DFT results

Q: What does DFT (PBEsol) give for the (100) surface plane of RuB (ruthenium monoboride) (Immm, orthorhombic) (8.7 Å film)?
A: The work function is 4.88 eV.

Task: estimate the DFT (LDA) result for W substituting for V (site 2 of 2) in V4InC2Sb (P-6m2) (1 in 16).
Answer: density of states within about 0.4 eV of the Fermi level 0.801 states/eV per atom

Task: estimate the DFT (PBEsol) result for neutral Cu on the Ti site (Cu_{Ti}) (14-fold site) in Ti2Ni2Cu2InAl (P-4m2, tetragonal) (32-atom cell).
Answer: density of states within about 0.4 eV of the Fermi level 0.524 states/eV per atom

Task: estimate the HISS+SOC result for the (010) surface of B4PAs2Sb (Cm) (3.4 Å film).
Answer: ionization potential 6.13 eV

Task: estimate the AM05 result for neutral Ti on the Nb site (Ti_{Nb}) (6-fold site) in ZnTiNb2O8 (P2, monoclinic) (24-atom cell).
Answer: computed widest gap near the Fermi level 2.137 eV and computed gap between filled and empty levels 0.385 eV

Task: estimate the rMS-RPBEl result for the YAlSi (10-10) surface (P-62m, hexagonal) (12.1 Å film).
Answer: density of states within about 0.2 eV of the Fermi level 0.594 states/eV per atom

Q: What does DFT (PBEsol) give for Ca3Pd2 (P4/mbm, tetragonal)?
A: The elastic constant C33 is 62.49 GPa, the elastic constant C44 is 30.16 GPa, the Poisson's ratio (Hill average) is 0.292, the longitudinal speed of sound in a polycrystal is 4.168 km/s, the transverse speed of sound in a polycrystal is 2.258 km/s and the elastic Debye temperature is 258.8 K.

Q: What does DFT (r2SCAN) give for Sc substituting for Co in MnCo2Al (Fm-3m) (1 in 16)?
A: The substitution energy is 1.42 eV.

Q: What does MACE-MPA-0 (machine-learned potential) give for Ru4Rh (P-3m1, trigonal)?
A: The formation energy is 0.00 eV per atom.

Task: estimate the DFT (r2SCAN) result for Hg substituting for Ga in GaBAs2 (I-42d) (1 in 16).
Answer: lattice constant a 5.289 Å, lattice constant c 10.20 Å, mean distance from the doped site to its 4 nearest neighbours 2.540 Å and change in volume per atom 0.611 %

Task: estimate the vdW-DF3-opt1 result for the NiBi2 (110) surface (Pa-3, cubic) (4.6 Å film).
Answer: computed band gap 0.00 eV

Q: What does r2SCAN+SOC give for a Sn atom occupying a Zr lattice site (Sn_{Zr}) (site 3 of 3) in HfZr5N5 (P-1, triclinic) (1 in 15) (remark: doubtful: it includes the strain energy of another functional's geometry)?
A: The substitution energy is 5.48 eV.

Q: What does HSE06+D3(BJ) give for a N atom occupying a S lattice site (N_{S}) (site 2 of 4) in Hf2S2SeTe (P1, triclinic) (1 in 8)?
A: The density of states within about 0.4 eV of the Fermi level is 0.155 states/eV per atom.

Task: estimate the r2SCAN+SOC result for neutral Sc on the Ga site (Sc_{Ga}) (site 1 of 3) in Sc4Ga3Ge (Pmm2, orthorhombic) (32-atom cell, from the pure elements) (remark: doubtful: it includes the strain energy of another functional's geometry).
Answer: formation energy 2.54 eV

Task: estimate the DFT (r2SCAN) result for a Ni atom occupying an Ag lattice site (Ni_{Ag}) in Hf2AgCu (P4mm, tetragonal) (1 in 8).
Answer: substitution energy -0.29 eV

Task: estimate the DFT (r2SCAN) result for an Al atom occupying a Co lattice site (Al_{Co}) in Sr3CoPtO6 (R-3c, rhombohedral) (1 in 4).
Answer: lattice constant a 9.576 Å, lattice constant c 11.23 Å, mean distance from the doped site to its 6 nearest neighbours 1.988 Å and change in volume per atom -0.169 %

Q: What does N12 give for Zr2NiP2 (P6_3/mmc, hexagonal) (remark: doubtful: it includes the strain energy of another functional's geometry)?
A: The formation energy is -1.45 eV per atom.

Task: estimate the hybrid DFT (HSE06) result for a Ba atom occupying a K lattice site (Ba_{K}) in KTaO3 (potassium metatantalate) (C2/c, monoclinic) (1 in 8).
Answer: lattice constant a 11.65 Å, lattice constant b 10.62 Å, lattice constant c 5.279 Å, mean distance from the doped site to its 5 nearest neighbours 2.702 Å and change in volume per atom -0.240 %

Task: estimate the DFT (PBEsol) result for the Mn2FeSn (110) surface (F-43m, cubic) (6.3 Å film).
Answer: density of states within about 0.2 eV of the Fermi level 1.029 states/eV per atom, spin polarisation near the Fermi level 2.91 % and largest spin moment on one atom 3.360 μB

Q: What does DFT (r2SCAN) give for a neutral Cl vacancy (V_{Cl}) in RbNbAsO5Cl (P4/nmm, tetragonal) (36-atom cell)?
A: The net spin moment of the cell is 1 μB.

Q: What does DFT (PBEsol) give for Y2Ag2Mg3 (C2/m, monoclinic)?
A: The formation energy is -0.25 eV per atom.

Task: estimate the PET-MAD-S 1.6+D3(BJ) (machine-learned potential) result for a Cl atom occupying a Se lattice site (Cl_{Se}) (3-fold site) in Bi10Se3 (R-3m, rhombohedral) (1 in 12).
Answer: substitution energy -0.11 eV

Q: What does DFT (r2SCAN) give for a Sn atom occupying an Al lattice site (Sn_{Al}) in Ta3Al2C (P4_132, cubic) (1 in 8) (remark: doubtful)?
A: The substitution energy is 1.31 eV.

Task: estimate the PET-MAD-S 1.6+D3(BJ) (machine-learned potential) result for a neutral Cd vacancy (V_{Cd}) (site 3 of 6) in MgCd6Se6Te (R3m, rhombohedral) (42-atom cell, from the pure elements).
Answer: formation energy 3.45 eV

Q: What does MS1 give for the (100) surface of SnSe3 (P21/m) (11.2 Å film)?
A: The electron affinity is 4.44 eV.

Q: What does DFT (r2SCAN) give for a (10-10) film of AlSiO3 (about 8 Å thick (on the ordered crystal's own axes), with Te for the outermost O)?
A: The computed band gap is 0.93 eV.

Q: What does r2SCAN+D3(BJ)-ATM give for a N atom occupying an O lattice site (N_{O}) (site 8 of 8) in MgZn3W4O16 (P2, monoclinic) (1 in 32)?
A: The net spin moment of the cell is 1 μB and the largest spin moment on one atom is 0.625 μB.

Q: What does DFT (r2SCAN) give for a Hg atom occupying a Zn lattice site (Hg_{Zn}) (site 1 of 3) in MgCdZn6S8 (P-42m, tetragonal) (1 in 12)?
A: The computed widest gap near the Fermi level is 2.290 eV and the computed gap between filled and empty levels is 2.290 eV.

Q: What does DFT (PBEsol) give for NbMo2SiC4 (P3m1, trigonal)?
A: The density of states within about 0.4 eV of the Fermi level is 0.473 states/eV per atom.

Q: What does r2SCAN+rVV10 give for the TiV5 (110) surface (C2/m, monoclinic) (3.6 Å film)?
A: The work function is 4.08 eV.

Task: estimate the EAM (force field) result for the WFe2Al (110) surface (P4/mmm, tetragonal) (16.1 Å film).
Answer: surface energy 2.02 J/m²

Task: estimate the PET-OMAD-S (machine-learned potential) result for the (100) surface of Au2In (Cmc21) (4.4 Å film) (remark: doubtful: the cells may differ in a second way, such as a distortion that only some of them made, so their differences needn't come from the stated change).
Answer: surface energy 0.82 J/m²